{"compound": "bare Cu(111)", "system": "C atom (in C8H13Pt; bonded to H, 2 C and Pt; one of 4 alike) of the adsorbed product of the step Pt(MeCp)Me3 → Pt(MeCp)Me2* + Me*, coverage 1.14 per nm²", "method": "r²SCAN ΔSCF on r²SCAN+rVV10 geometries", "remark": "not checked against measurements; the product may have lower forms; the hole is probably overscreened in this small cell; a charge-transfer final state, so the main line may lie higher", "core-level C 1s binding-energy shift (relative to C bonded to H, 2 C and Pt in gaseous Pt(MeCp)Me3, C-C 1.43 Å, C-Pt 2.33 Å, after adding the adsorbate-free surface's work function) [eV]": -0.62, "final-state (screening) part of the C 1s shift (relative to C bonded to H, 2 C and Pt in gaseous Pt(MeCp)Me3, C-C 1.43 Å, C-Pt 2.33 Å, after adding the adsorbate-free surface's work function) [eV]": -2.08}
{"compound": "niobium(III) nitride", "space_group": "Fm-3m, No. 225", "system": "constant hydrostatic P = −2 GPa, tension ∥ [111], other σij relaxed, σ and ε referenced to the state under P alone", "method": "r2SCAN", "remark": "in r2SCAN the structure is unstable, or nearly so, even before it's strained", "strain enthalpy at 30% tensile strain [meV per atom]": 544.9, "strain enthalpy at 32.5% tensile strain [meV per atom]": 650.1, "strain enthalpy at 35% tensile strain [meV per atom]": 763.4, "strain enthalpy at 37.5% tensile strain [meV per atom]": 884.0, "strain enthalpy at 40% tensile strain [meV per atom]": 1010.9, "strain enthalpy at 42.5% tensile strain [meV per atom]": 1142.8}
{"compound": "first transition state in the aqueous oxidation of the Si-H bond of Si(SiH3)2(OH)-H (a cluster model of silicon) by H2O2 with HF", "system": "3 further explicit waters, etchant at 1 mol/L, its parts already together, multistep oxidation; at this point: Si-O forms and H transfer", "method": "ωB97M-V/SMD//B3LYP-D4", "Si-H WBO (bond to leaving group)": 0.89, "central Si atomic charge (IAO) [e]": 0.68, "charge of the departing H atom in the intrinsic atomic orbital basis [e]": -0.17, "Si-O Wiberg bond order (forming bond)": 0.37}
{"compound": "wurtzite aluminium nitride", "space_group": "P63mc, No. 186", "system": "hafnium dopant on an aluminum site paired with a nitrogen vacancy defect, charge -1, spin 1/2, about C1 symmetry, nucleus: Al with 3 N at 1.92 to 1.95 Å, 2.76 Å from the atom with the most spin", "method": "DD-PBE0 on HSE06 geometries", "²⁷Al quadrupolar coupling constant [MHz]": -8.68, "Voronoi atomic spin population ρ [electrons]": 0.052}
{"compound": "bare tetragonal SrTiO3(001), TiO2-ended", "system": "ordered monolayer of the carboxylic acid C7H6O2 (R-COOH → RCOO* + H*, R = phenyl, H* on a surface anion), 4.95 molecules per nm², 3 per cell", "method": "rev-vdW-DF2", "remark": "this kind of calculation missed its lab check", "adlayer thickness from the outermost atom of the uncoated surface to that of the adsorbates, disregarding hydrogen [angstrom]": 6.8}
{"compound": "HNMe2 adsorbed on fluorinated hexagonal La2O3(0001), with 15.0 F per nm²", "system": "associative (non-dissociative) adsorption at 0.83 nm⁻²", "method": "HSE06-D3//r²SCAN+rVV10", "remark": "not checked against measurements; one of several forms of this termination; the surface is metastable, as it has a lower form", "adsorption energy (negative if bound) [eV]": -1.17}
{"compound": "beta-gallia", "space_group": "C2/m, No. 12", "system": "gold dopant on a gallium site, charge -2, on the Ga site with 6 O at 1.94 to 2.07 Å, atom: Ga with 6 O at 1.87 to 2.06 Å, 3.1 Å from the defect", "method": "HSE06 ΔSCF on r²SCAN geometries", "remark": "such values missed their lab check, which had only other elements", "ΔEB(Ga 2p) relative to the same site in the perfect lattice [eV]": -0.96, "Ga 2p core-level binding energy shift relative to the average over Ga sites in the perfect crystal [eV]": -1.01}
{"compound": "cubic indium sesquioxide", "system": "germanium dopant on an indium site paired with a nitrogen dopant on an oxygen site, lowest formation energy configuration for each q", "method": "DD-r²SCAN", "remark": "not checked against measurements", "defect relaxation volume for q = 0 [Å³]": -8.8, "lower bound over defect orientations of the formation energy change per unit tensile biaxial strain in the (001) plane, defect charge 0 [meV/%]": 99, "(dE_f/dε_∥)_max over orientations, (001) biaxial strain, tension positive, q = 0 [meV/%]": 105, "rate of change of the formation energy with uniaxial-stress tensile strain along [110], q = 0, lowest value over orientations [meV/%]": 17, "maximum ∂E_form/∂ε over orientations, uniaxial tension along [110] with lateral relaxation, charge state 0 [meV/%]": 51}
{"compound": "Ge(110):H (1 H per top Ge)", "system": "etch step (*Ge)(*GeH)Ge(OH)2 + H2O(g) + NH3(g) → (*Ge)Ge(OH)3 + *GeH2 + NH3(g) (H2O breaking the Ge-Ge chain bond, with NH3 as the proton's relay; once the site has reacted with 1 H2O), simulation box with 1.36 nm² in-plane area", "method": "HSE06-D3(BJ)//r²SCAN+rVV10 with a ωB97M-V cluster correction", "remark": "not checked against measurements", "combined adsorption energy E_ads of both molecules in the pre-reaction complex (negative if favourable) [eV]": -0.91, "energy of reaction for infinitely separated reactants and products [eV]": 0.40, "ΔE_rxn from isolated reactants to adsorbed products (before desorption) [eV]": 0.20, "desorption energy E_des of the volatile product [eV]": 0.20}
{"compound": "Al(iPr-amd)(C2H5)2 adsorbed on Al/Cu-terminated η2-CuAl(001) (axes b < c < a)", "system": "iPr-amd: N,N'-diisopropylacetamidinate", "method": "RPBE//rev-vdW-DF2", "remark": "the same calculation in rev-vdW-DF2 missed its lab check; some starts fell apart, so it may be short-lived", "adsorption energy E_ads (negative = bound) [eV]": 1.27, "reaction energy to form it from solid aluminum and gaseous CH4, NH3 and H2 [eV]": 11.84}
{"compound": "amorphous In3GaZn2O8 capped with amorphous Al2O3", "system": "Zn atom (bonded to 3 O at 1.84 to 2.02 Å; 3.5 Å from the defect's centre; 0.3 Å into the amorphous In3GaZn2O8 from the interface) at an In vacancy with added 2 H (charge -1; 2.0 Å into the amorphous In3GaZn2O8 from the interface) in a stack", "method": "HSE06 ΔSCF", "remark": "atoms' shifts narrowly missed their lab check; one small model of the interface", "Zn 2p CLS vs. the same atom with the defect absent [eV]": -0.21}
{"compound": "gallium mononitride", "space_group": "F-43m, No. 216", "method": "r2SCAN", "lattice parameter a [angstrom]": 4.504, "lab value": "a = 4.53 Å (zincblende)"}
{"compound": "amorphous ternary oxide containing indium and gallium in a mole ratio of 2 to 1", "system": "O atom (bonded to 2 In and 1 Ga; 3.05 Å from the defect) at an O vacancy holding two H (charge 0; as two H on metals; the missing O was bonded to 1 In and 2 Ga; nearest metals Ga at 2.0 Å, Ga at 2.1 Å, In at 2.4 Å, In at 2.9 Å and Ga at 3.6 Å)", "method": "r2SCAN", "remark": "such values missed their lab check; a learned potential made the glass", "NQCC C_Q for ¹⁷O [MHz]": 4.64, "quadrupole asymmetry parameter η": 0.58}
{"compound": "indium gallium zinc oxide", "space_group": "P2/m, No. 10", "system": "aluminum dopant on a gallium site paired with a gallium vacancy defect, cation-ordered cell, M = 0 μB at charge -1, M = 1 μB at charge -2, metastable structure in charge state -1", "method": "HISS", "remark": "one charge is never the lowest (negative U); a lower electronic state was found; one vibration describes it poorly; from an extrapolated curve; such barriers missed their lab check, and real ones can be far lower", "nonradiative electron capture barrier in the Marcus approximation, charge state -1 before capture [eV]": 0.18, "nonradiative hole capture barrier in the Marcus approximation, charge state -2 before capture [eV]": 0.29}
{"compound": "a free-standing (101) film of 6 cation layers cut from tetragonal (P42/nmc) Hf0.5Zr0.5O2", "system": "indexed on a 3.6 × 3.6 × 5.2 Å cell, Hf and Zr in alternate planes, with 2 H2O taken up on each face, doped with 2 Gd for Hf and 1 O vacancy per 45 Å² cell, dopants in the second cation layer at the face with the higher vacuum level before doping", "method": "r²SCAN+rVV10", "remark": "not checked against measurements; includes a lasting rearrangement of the host; includes a move of the O vacancy to the surface; sensitive to the arrangement of H", "average change in bond vectors upon doping, cation layer 1 counted from the side whose vacuum level is higher before doping [angstrom]": 0.70, "average change in bond vectors upon doping, cation layer 2 counted from the side whose vacuum level is higher before doping [angstrom]": 0.35, "average change in bond vectors upon doping, cation layer 3 counted from the side whose vacuum level is higher before doping [angstrom]": 0.13, "average change in bond vectors upon doping, cation layer 4 counted from the side whose vacuum level is higher before doping [angstrom]": 0.04, "average change in bond vectors upon doping, cation layer 5 counted from the side whose vacuum level is higher before doping [angstrom]": 0.02, "average change in bond vectors upon doping, cation layer 6 counted from the side whose vacuum level is higher before doping [angstrom]": 0.03}
{"compound": "reaction of F⁻ with the SiGe oxide cluster model Ge(OH)3-OSiH3 that breaks the Ge–O bond in aqueous solution", "system": "with 4 extra explicit water molecules and 1 M etchant, via an associative route", "method": "PBE0-D3(BJ)/SMD//B3LYP-D4", "remark": "this method missed its lab check", "Gibbs free energy of the reactant complex relative to the separated reactants at 25 °C [kJ/mol]": 2.0, "relative Gibbs energy of TS1 (Ge-F formation, 25 °C, separated reactants taken as zero) [kJ/mol]": 24.4, "Gibbs free energy of the intermediate (adduct) relative to the separated reactants at 25 °C [kJ/mol]": 2.3, "Gibbs free energy of TS2 (Ge–O bond cleavage) relative to the separated reactants at 25 °C [kJ/mol]": 51.9, "product-complex free energy at 25 °C, referenced to the free reactants [kJ/mol]": 11.3}
{"compound": "HfZrO4", "space_group": "Pc", "system": "Mg on Hf's site next to W on Hf's site, polar orthorhombic phase, Hf and Zr in alternate (001) planes, charge 0, atom: Mg with 7 O at 2.04 to 2.44 Å, part of the defect", "method": "PBEsol ΔSCF on r²SCAN geometries", "remark": "such values missed their lab check, which had only other elements; the frozen core may make Mg's shifts 10 to 20% too large", "Mg 2p core-level binding energy shift relative to substitutional Mg on the Hf site in charge state -2 [eV]": 0.36}
{"compound": "reaction Mo(CH2CHCH2)Cp(CO)2* → Mo(CH2CHCH2)(CO)2* + (Cp)* on Mo(321) precovered with 10.8 H per nm²", "system": "slab area 1.67 × 10⁻¹⁴ cm² per cell", "method": "RPBE//rev-vdW-DF2", "remark": "the barrier may be too high, as the path starts above the reactants' lowest state", "apparent activation energy relative to the gas-phase reactant [eV]": 1.03}
{"compound": "H-passivated diamond(111), one H on each top C atom", "system": "etch step (*C)3CH + H2O(g) → (*C)2CH(OH) + *CH (H2O breaking the C-C back bond), simulation box with 0.88 nm² in-plane area", "method": "r²SCAN+rVV10", "zero-point energy term ΔZPE in the reaction barrier from the adsorbed state [eV]": 0.06, "vibrational zero-point correction to the saddle-point energy relative to the infinitely separated reactants [eV]": 0.06, "ZPE(adsorbed reactant state) − ZPE(separated reactants) [eV]": 0, "ZPE correction to ΔE_rxn (product relative to separated reactants) [eV]": 0.23}
{"compound": "bilayer of GaSe-type GaInSe2 (Se-In-Ga-Se from the bottom) on GaSe-type GaInSe2 (Se-Ga-In-Se from the bottom) in AbbA BccB stacking", "system": "atomic planes listed from the bottom, A/B/C for anions and a/b/c for cations", "method": "r²SCAN+rVV10", "remark": "not checked against measurements", "d_int (distance between the layers' facing atomic planes) [angstrom]": 3.196, "electrostatic potential of the top vacuum region relative to the bottom one [mV]": -5.4, "rigid-layer shear mode frequency [cm^-1]": 12.1, "layer-breathing phonon frequency with the layers treated as rigid [cm^-1]": 23.3, "average electrostatic potential at the top-layer atoms relative to the bottom-layer atoms [mV]": -6.0, "electron transfer between the layers (positive when the upper layer gains electrons) [×10¹² cm⁻²]": 0.31}
{"compound": "O vacancy near the HfO2/SiO2/Si0.75Ge0.25(001) interface (Si0.75Ge0.25 strained to Si)", "system": "2.8 Å into amorphous SiO2 from interface 1, the upper Si0.75Ge0.25(001) face against SiO2, site bonded to 2 Si", "method": "TASK", "remark": "one site in one model; shallow levels aren't counted", "stable charge from the valence band maximum to the conduction band minimum of Si0.75Ge0.25 [e]": 0.00}
{"compound": "bare Ag(111) surface", "system": "ordered monolayer of the phosphonic acid C6H7O3P (R-PO(OH)2 → RPO3* + H2, R = phenyl)", "method": "rev-vdW-DF2", "remark": "this kind of calculation missed its lab check", "surface coverage that minimizes the energy per molecule (out of 3.47, 3.97 and 4.63) [molecules/nm²]": 3.47}
{"compound": "reaction Al(C2H5)* → Al* + C2H5* on Al-terminated NiAl(100)", "method": "harmonic transition-state theory on r²SCAN+rVV10//rev-vdW-DF2", "remark": "the same calculation in rev-vdW-DF2 missed its lab check on barriers; the barrier may be too low, as DFT didn't follow the whole path", "log10(kf/s⁻¹) at 200 °C": 4.9, "log10(kf/s⁻¹) at 300 °C": 6.1, "log10(kf/s⁻¹) at 400 °C": 7.0, "log10 of the reverse rate constant in s⁻¹ at 300 °C, per site at unit coverages": 3.5}
{"compound": "amorphous In-Zn oxide (In:Zn = 1:3)", "system": "Zn atom (bonded to 4 O at 1.95 to 2.00 Å) (the higher in coupling of 2 such), defect-free, quenched sample 7", "method": "HSE06 on r²SCAN geometries", "remark": "such values missed their lab check; a learned potential made the glass", "⁶⁷Zn quadrupolar coupling constant C_Q [MHz]": 17.4}
{"compound": "zinc-blende InP", "space_group": "F-43m", "system": "Mg on In's site next to P on In's site, in its lowest form at each charge", "method": "HSE06", "Fermi level above EV at which the stable charge state changes between +1 and 0, for a hydrostatic volume change of -1.5% [eV]": 1.245, "Fermi level above EV at which the stable charge state changes between +1 and 0, for a hydrostatic volume change of +1.5% [eV]": 1.195, "charge transition level ε(+1/0) relative to the VBM at -2% biaxial strain in the (001) plane, most favorable defect orientation [eV]": 1.158, "charge transition level ε(+1/0) relative to the VBM at +2% biaxial strain in the (001) plane, most favorable defect orientation [eV]": 1.056, "(+1/0) charge transition level above the VBM at -1% strain under uniaxial stress along [110], most favorable defect orientation [eV]": 1.147, "(+1/0) charge transition level above the VBM at +1% strain under uniaxial stress along [110], most favorable defect orientation [eV]": 1.155}
{"compound": "uncovered, distorted (100) face of TaN in its cubic phase", "system": "Cl atom (in Cl2Ga; bonded to Ga, and to Ta of the surface; one of 2 alike) of reacted GaCl3 (split into Cl2Ga (on Ta) and Cl (on Ta)), adsorbed at a surface density of 0.65 × 10¹⁴ per cm²", "method": "r²SCAN on r²SCAN+rVV10 geometries", "remark": "the thin slab distorts; the surface is metastable, as it has a lower form; other products may be lower", "net Bader charge of the chlorine atom in the ground state [e]": -0.67, "QTAIM charge of Cl in the presence of the core hole, including the hole's charge [e]": -0.04, "increase in the adsorbate's Bader electron population with the core hole (an overestimate of the charge transfer)": 0.57, "highest minus lowest initial-state Cl 2p3/2 core-level shift (CLS) among like atoms [eV]": 0.05}
{"compound": "α-aluminium oxide", "system": "yttrium dopant on an aluminum site paired with a hydrogen interstitial, in the q = +1 charge state", "method": "r2SCAN", "remark": "such values missed their lab check, which had only other elements", "initial-state ΔEB(Al 2p), defective minus perfect crystal, for a single atom 2.1 Å from the defect centre (lower signed value of 2 site types there) [eV]": 0.50, "initial-state Al 2p core-level binding energy shift relative to the pristine crystal for an atom 2.1 Å from the defect center (higher value of 2 inequivalent site types at that distance) [eV]": 0.60, "initial-state shift in Al 2p core-electron binding energy (ΔCEBE) from its perfect-crystal value, for a single atom 2.7 Å from the defect center [eV]": 0.60, "initial-state shift in Al 2p core-electron binding energy (ΔCEBE) from its perfect-crystal value, for a single atom 3.9 Å from the defect center [eV]": 0.37}
{"compound": "4H-carborundum", "system": "phosphorus dopant on a silicon site paired with a vanadium dopant on a silicon site, 4H polytype, charge +1, spin 1/2, on the quasi-cubic site of Si and the quasi-cubic site of Si, about C1 symmetry, nucleus: P with 4 C at 1.78 to 1.82 Å, part of the defect, 3.12 Å from the atom with the most spin", "method": "PBEsol on HSE06 geometries", "Voronoi atomic spin population ρ [electrons]": 0.015}
{"compound": "the aqueous cleavage of the Si-Ge bond of SiH-Ge at a corner of a ten-atom cage cut from silicon and capped with H, as on a (111) face, with Si elsewhere (a cluster model of SiGe) by water", "system": "3 further explicit waters, in pure water, associative path", "method": "ωB97M-V/C-PCM//B3LYP-D4", "remark": "this method missed its lab check", "Gibbs free energy of the reactant complex relative to the separated reactants at 25 °C [kJ/mol]": 28.8, "ΔG‡(TS1) relative to separated reactants (Si–O formation + 2 H transfers, 25 °C) [kJ/mol]": 115.7, "G(first intermediate, adduct) − G(separated reactants) at 25 °C [kJ/mol]": 102.7, "free energy of intermediate 2, with the bond cleaved and a new group on the centre, relative to the isolated reactants at 25 °C [kJ/mol]": 119.6, "G(TS3, 2 H transfers) − ΣG(isolated reactants) at 25 °C [kJ/mol]": 118.0, "product-complex free energy at 25 °C, referenced to the free reactants [kJ/mol]": 2.0}
{"compound": "amorphous InGaZnO_x (In/Ga/Zn molar ratio 1/3/2)", "system": "O atom (bonded to 1 Ga and 3 Zn; 3.22 Å from the defect) at interstitial H (charge -1; as a hydroxyl; nearest metals Ga at 2.5 Å, Zn at 2.5 Å, Zn at 2.6 Å, Ga at 2.7 Å and In at 2.9 Å)", "method": "r2SCAN", "remark": "such values missed their lab check; a learned potential made the glass; metals trap two of the electrons, and in HSE06 such forms are almost never as stable as charge +1; includes a lasting rearrangement of the glass", "NQCC C_Q for ¹⁷O [MHz]": -2.67, "quadrupole asymmetry parameter η": 0.89}
{"compound": "amorphous InGaZnO_x (In/Ga/Zn molar ratio 3/2/1)", "system": "O atom (bonded to 1 In and 2 Ga at 1.84 to 2.11 Å), pristine, quenched model 3", "method": "r2SCAN", "remark": "such values missed their lab check; a learned potential made the glass", "NQCC C_Q for ¹⁷O [MHz]": 4.95, "quadrupole asymmetry parameter η": 0.53}
{"compound": "bare β-Si3N4 (0001) surface", "system": "surface Si atom (bonded to 3 N, and to C of the adsorbate; 0.3 Å below the adsorbate-free surface's top heavy atom) beside intact adsorbed SiMe4, adsorbed at a surface density of 0.67 × 10¹⁴ per cm²", "method": "HSE06 ΔSCF on r²SCAN+rVV10 geometries", "remark": "its lab check passed, but had no case like this; the surface is metastable, as it has a lower form; at best metastable, as a reacted form is lower", "Si 2p3/2 core-level binding energy (CLBE, from the surface's pre-adsorption vacuum level, aligned to one measured peak) [eV]": 106.89, "EB(Si 2p3/2) − EB(substrate Si 2p3/2) [eV]": 0.07}